a regular Si atom (as a self-trapping site) near the interface of amorphous HfO2 on amorphous SiO2 (2.2 Å from interface 1 in a-SiO2, coordinated by 4 O) was studied in TASK (remark: one site in one model; the same calculation in HSE06 missed its lab check), where its effective correlation energy U (charge -1) equals -0.19 eV.
Within TASK, near-interface O interstitial in HfO2/Si(001) (lower Si(001)/HfO2 interface 2, 0.9 Å into the Si, charge 0 bonded to 2 Si, charge -2 bonded to 2 Si) (remark: one site in one model; its rebonding leaves an atom further out short of a bond; the defect moves or rebonds away from this site; the same calculation in HSE06 missed its lab check) is found to have an effective correlation energy U (charge -1) of -4.16 eV.
Within HSE06, Zn on Al's site near the interface of amorphous Al2O3 on amorphous InGaZnO4 (2.0 Å into the amorphous Al2O3 from interface 2, at a site bonded to 4 O) (remark: one site in one model; involves a charge at which the stack's own anions bond to each other; not converged with the cell's size; this method missed its lab check) is found to have an effective correlation energy U (charge 0) of -0.20 eV.
Within HSE06, a Ge monovacancy in the vicinity of the Si0.75Ge0.25(001)/SiO2 interface with Si0.75Ge0.25 epitaxially strained to Si (at a depth of 6.1 Å in the Si0.75Ge0.25 from interface 2, with 1 Ge + 3 Si as nearest neighbors) (remark: one site in one model; a nearby site is lower; a lower state of another sort isn't counted; not converged with the cell's size; this method missed its lab check) is found to have an effective correlation energy U (charge 0) of 0.47 eV and an effective correlation energy U (charge -1) of 0.29 eV.
Within HSE06, V_N defect in the interface region of Si3N4 on Si(001) (2.3 Å from interface 2 in a-Si3N4, coordinated by 3 Si) (remark: one site in one model; includes a wider rearrangement of the stack; the carrier is trapped on other atoms nearby; its rebonding leaves an atom further out short of a bond; this method missed its lab check) is found to have an effective correlation energy U (charge 0) of 0.12 eV.
near-interfacial H_i defect in an a-La2O3/a-SiO2 stack (z = 1.8 Å into a-La2O3 (z = 0 at interface 2), nearest bonded atoms 1 O at q = +1 and 3 La at q = -1) was studied in r2SCAN (remark: one site in one model; includes a wider rearrangement of the stack; the H stays a proton, with its electrons on the stack's own atoms; not converged with the cell's size; the same calculation in HSE06 missed its lab check), where its effective correlation energy U (charge 0) equals -2.31 eV.
Within HSE06, near-interfacial V_O in an amorphous ZrO2/SiO2 bilayer, both layers amorphous (5.6 Å from interface 2 in a-SiO2, coordinated by 2 Si) (remark: one site in one model; includes a wider rearrangement of the stack; not converged with the cell's size; this method missed its lab check) is found to have an effective correlation energy U (charge +1) of -0.91 eV.
Within HISS, substitutional N at the O site in amorphous InGaZnO4 (O position (host bonds before the defect: Ga 1.92 Å, Zn 2.00 Å, Ga 2.11 Å, In 2.25 Å)) (remark: a learned potential made the glass; not checked against measurements, and a related check on crystals missed; a single hole may be bound too weakly; one site in one model; includes a lasting rearrangement of the glass) is found to have an effective correlation energy U of -0.86 eV.